First-principles data

ZrHfS3Se (P3m1, No. 156), +3.6% biaxial strain in the (0001) plane
functional: GW (G0W0 from PBE)
calculated smallest direct gap: 2.089 eV

GaB3As4 (P3m1)
functional: DFT (PBEsol)
bulk modulus: 112 GPa

NbP (I41md, No. 109), +1% biaxial strain in the (001) plane
functional: MACE-MPA-0 (machine-learned potential)
volume: 15.7 Å³/atom

Al2BiScO6 (R3, No. 146), +1.6% uniaxial strain along [1-100]
functional: RPBE
mean electron mass: 0.65 m_e

SnZnO3 (C2/m, No. 12), -2% uniaxial strain along [010]
functional: DFT (PBEsol)
volume: 12.2 Å³/atom

Nb2O5 (Pmmn, No. 59)
functional: DFT (PBEsol)
energy of formation: -2.76 eV/atom
experiment: Nb2O5 (phase not stated): formation enthalpy -1900.8 kJ/mol (298 K)

P2SeS2, 2D form
functional: DFT (PBE)
electron affinity: 3.69 eV

Ru3ZrC (Pm-3m, No. 221)
functional: DFT (PBE)
density of states within about 0.2 eV of the Fermi level: 0.311 states/eV per atom